Calculated properties

Q: What does PET-OMat, on slabs that it relaxed and DFT didn't give for ReUB4 (space group Cmmm, #65)?
A: The mean surface energy γ of the equilibrium morphology, with slab geometries optimised by an ML potential alone is 2.40 J m⁻², the percentage of total facet area on the dominant form of the equilibrium habit, from slabs relaxed by a machine-learned force field (MLFF) alone is 43 %, the flatness of the equilibrium crystal shape from slabs relaxed only with a machine-learned interatomic potential is 1.04, the elongation of the equilibrium crystal habit, based on surface slabs optimised with a machine-learned potential alone is 1.04 and the sphericity of the equilibrium crystal shape (MLIP-only slab relaxation) is 0.94.

Q: What does PET-OMat, on slabs that it relaxed and DFT didn't give for U3Li3Sb4 (space group I-43d, #220) (face: (1 0 0))?
A: The mean surface energy γ of the equilibrium morphology, with slab geometries optimised by an ML potential alone is 0.40 J m⁻², the percentage of total facet area on the dominant form of the equilibrium habit, from slabs relaxed by a machine-learned force field (MLFF) alone is 86 %, the flatness of the equilibrium crystal shape from slabs relaxed only with a machine-learned interatomic potential is 1, the elongation of the equilibrium crystal habit, based on surface slabs optimised with a machine-learned potential alone is 1, the sphericity of the equilibrium crystal shape (MLIP-only slab relaxation) is 0.96 and the Wulff-shape A_{100}/A_total (MLFF-only slab relaxation) is 0.00 %.